DFT results

[r²SCAN-D4/SMD//B3LYP-D4] aqueous reaction of HCl with Sn(OH)3-NHSn(OH)3 (a model cluster for the oxidised surface of tin nitride) that breaks the Sn–N bond, 3 extra explicit H2O, [preassociated etchant] = 1 M, via initial coordination of the entering group to the metal (remark: this method missed its lab check; the metal has fewer neighbors than in many solids, so may react far more easily than its film; the metal may hold too few waters; ωB97M-V's barriers on metals are below measured ones; forms with a further bridge, which can be much lower, were left out): Gibbs energy barrier at 25 °C (largest rise from the reactants or any minimum reached first) = 74.0 kJ/mol, log10 of the Eyring rate per bond in s⁻¹ (25 °C, 1 mol/L of preassociated etchant) = -0.2
[ωB97M-V//r²SCAN+rVV10] SiMe3Cl adsorbed on hydroxylated tetragonal SrTiO3(001), SrO-ended, with 3.3 OH that bridge two Sr and 3.3 lattice OH per nm², coverage 0.83 per nm², reacted: split into SiC3H9 (on O) and Cl (on Sr), 1 Si-Cl bond opened (remark: not checked against measurements; the real surface's reconstruction is left out; the surface is metastable, as it has a lower form; other products may be lower): reactive adsorption energy from the gas (negative if exothermic) = -2.43 eV
[optB86b-vdW] bilayer of H-MoSTe (Te-Mo-S from the bottom) on MoSe2 midway between AbA BcB and AbA CaC stacking, stacking listed bottom to top, anions in uppercase, layers strained to a common in-plane lattice constant (remark: not checked against measurements; sensitive to the choice of valence shells): energy relative to AbA BcB stacking = 11.97 meV per unit cell, interlayer spacing between the facing atomic planes = 3.486 Å
[HSE06 hybrid DFT] wurtzite AlN (P63mc), Sb on N's site, charge +3, spin 3/2, about C3v symmetry, nucleus: N with 4 Al at 1.82 to 1.91 Å, 3.42 Å from the atom with the most spin, mean of 3 alike (remark: the ground state is unsure): isotropic ¹⁴N hyperfine coupling a = 1.99 MHz, axial ¹⁴N hyperfine coupling b (A∥ = a + 2b) = 0.97 MHz, quadrupole coupling eQVzz/h of ¹⁴N = 0.26 MHz, field-gradient asymmetry η = 0.45, net spin on the atom (in its Voronoi cell) = 0.052 electrons, net s spin on the atom (in its PAW sphere) = 0.003 electrons
[DD-r²SCAN] theta-Al2O3, F substituting for O, O sublattice position coordinated by 3 Al atoms, mean separation 1.79 Å, total spin magnetization 1 μB (charge state 0), 0 μB (charge state -1), metastable state of the -1 defect (remark: one charge is never the lowest (negative U); such values missed their lab check): relaxation energy (charge 0, from the geometry of charge -1) = 2.02 eV, Huang Rhys factor (charge 0, from the geometry of charge -1) = 46, effective phonon energy (charge 0, along the 0/-1 configuration coordinate) = 39 meV, relaxation energy (charge -1, from the geometry of charge 0) = 1.79 eV, Huang Rhys factor (charge -1, from the geometry of charge 0) = 38, effective phonon energy (charge -1, along the 0/-1 configuration coordinate) = 42 meV
[r²SCAN+rVV10] single V atom on unsupported 1H-phase MoSe2 monolayer with a Mo vacancy and three of the Se atoms bonded to it also missing, cut from the upper face, landing site when arriving from above (remark: this method missed its lab check): height above the sheet's mid-plane = 0.21 Å
[rev-vdW-DF2] adatom of phosphorus on the (110)-oriented molybdenum surface, phosphorus coverage of 1.8 nm⁻², most stable position: vibrational frequency of P in the fixed host (lowest of three modes) = 121 cm⁻¹, vibrational frequency of P in the fixed host (middle of three modes) = 265 cm⁻¹, vibrational frequency of P in the fixed host (highest of three modes) = 329 cm⁻¹
[r²SCAN+rVV10] short-circuited HfN(111)/Zn0.67Mg0.33O(0001)/HfN(111) capacitor with a wurtzite film and N-terminated electrodes, 8 cation layers thick, ordered alloy with minority cations in zigzag chains, rock-salt HfN strained to match the film, abrupt interfaces, single domain (remark: the same calculation in HSE06 missed its lab check; an electrode reconstructed; a band edge is near the Fermi level in r2SCAN+rVV10, so carriers may spill into the film): electron barrier (interface that the polarization points away from) = 0.77 eV, electron barrier (interface that the polarization points toward) = 0.09 eV, hole barrier (interface that the polarization points away from) = 1.39 eV, hole barrier (interface that the polarization points toward) = 2.07 eV
[harmonic transition-state theory on rev-vdW-DF2] elementary step Al(CH3)2ClF* → Al(CH3)ClF* + CH3* on RuAl(110) with mixed Al/Ru termination (remark: this method missed its lab check on barriers; the barrier may be too low, as DFT didn't follow the whole path): log10 of the backward rate constant in s⁻¹ (300 °C, per site at unit coverages) = 5.5
[r2SCAN meta-GGA] amorphous In-Ga oxide (In:Ga = 2:1), In atom (bonded to 6 O; to 5 O without the defect; 3.56 Å from the defect) at an O vacancy (charge +2; the missing O was bonded to 4 In; nearest metals In at 2.1 Å, In at 2.2 Å, In at 2.4 Å, In at 2.7 Å and In at 3.2 Å) (remark: such values missed their lab check, which had only other elements; a learned potential made the glass): quadrupole coupling C_Q of ¹¹⁵In = -176 MHz, field-gradient asymmetry η = 0.53
[r²SCAN ΔSCF on HSE06 geometries] amorphous InGaZnO4 capped with amorphous HfO2, O atom (bonded to 2 Zn at 1.87 to 2.12 Å, 1 Ga at 1.90 Å and 1 In at 2.29 Å; 4.5 Å from the defect's centre; 1.4 Å into the amorphous InGaZnO4 from the interface) at an O vacancy (charge +2; 2.4 Å into the amorphous InGaZnO4 from the interface) in a stack (remark: atoms' shifts narrowly missed their lab check; one small model of the interface; includes a wider rearrangement of the stack; atoms move off their sites): core-level O 1s binding-energy shift (relative to the mean line inside the amorphous InGaZnO4 without the defect) = 0.22 eV
[PBE0-D3(BJ)//ωB97X-D3(BJ)] gas-phase dissociative electron attachment e⁻ + CrO2(NMe2)2 → CrO2(NMe2) + NMe2⁻ (remark: not checked against measurements; the double hybrid and the other functionals disagree): thermochemical threshold energy at 0 K = 1.83 eV
[DFT (PBEsol)] Si(100)-(2×1) surface made up of H–Si–Si–OH dimers with all OH groups on one side of the row, band of the Mo-O stretch of O bonded to Mo and Si (mixed with the Si-O stretch of O bonded to Mo and Si; one mode per cell) at the reacting site before the step O-H* + O-MoO2Cl* → (O)2MoO2* + HCl (earlier: MoO2Cl2 binds at O-H and loses Cl as HCl), 1.2 nm² supercell (remark: another conformer than in r2SCAN+rVV10): harmonic wavenumber = 901 cm-1
[r²SCAN+rVV10] β-Si3N4(0001) surface with 6.0 NH2/nm² and 6.0 NH/nm², reaction N-H* + Sb(NMe2)3 → N-Sb(NMe2)2* + HNMe2 (first ligand exchange), surface cell area 1.50 nm² (remark: this method missed its lab check on barriers): activation barrier (from the adsorbed state) = 0.85 eV, transition-state energy (relative to the separated reactants) = 0.20 eV, reverse barrier (from the adsorbed products) = 0.35 eV
[HSE06 hybrid DFT] 3C-SiC, Cu substituting for Si, N↑ − N↓ equivalent to 3 μB at q = 0 and 2 μB at q = -1 (remark: the spin is unsure): transition level above valence band (0/-1) = 1.36 eV, transition level below conduction band (0/-1) = 0.87 eV
[r2SCAN meta-GGA] a Si vacancy near the interface of SiO2 on Si(001) (model 3), 2.1 Å into the Si from interface 1, at a site bonded to 4 Si (remark: one site in one model; the defect moves or rebonds away from this site; includes a wider rearrangement of the stack; its rebonding leaves an atom further out short of a bond; the same calculation in HSE06 missed its lab check): transition level above valence band of Si (+1/0) = 0.17 eV, transition level above valence band of Si (0/-1) = 0.44 eV